Computed values

When w-GaN:Y with Y at 33.3% of cation sites ((0001) film at -1% biaxial strain, one quasi-random Ga32Y16N48 cell, lowest unconstrained path found for polarization reversal in 48 formula units) is calculated with HSE06 on r²SCAN+rVV10 geometries, the calculated band gap (at the transition state) is 2.9 eV.